DFT results

crystal	case	method	remark	E$_{bind}$ (> 0 if bound) relative to interstitial H 4.7 Å into amorphous InGaZnO$_{4}$, E$_{F}$ at VBM (a-InGaZnO$_{4}$) [eV]	E$_{bind}$ (> 0 if bound) relative to interstitial H 4.7 Å into amorphous InGaZnO$_{4}$, E$_{F}$ at mid-gap (a-InGaZnO$_{4}$) [eV]
N_O + H near the interface of amorphous Al$_{2}$O$_{3}$ on amorphous InGaZnO$_{4}$	6.6 Å deep in a-InGaZnO$_{4}$, measured from interface 2	r2SCAN	one site in one model; includes a wider rearrangement of the stack; an unsure charge correction; the passivant doesn't stay bonded at the defect; its depth differs with its charge; not checked against measurements	-0.18	-0.18